First-principles data

- Ge4S2SeTe (Pm), Pm order with 67% unlike pairs: rev-vdW-DF2 energy relative to the Pm order with 22% unlike pairs -0.534 meV/atom
- monoclinic Ge₄SSe₂Te (Pm), Pm order with 67% unlike pairs: PBE (remark: doubtful: it includes the strain energy of another functional's geometry) energy relative to the Pm order with 22% unlike pairs 1.186 meV/atom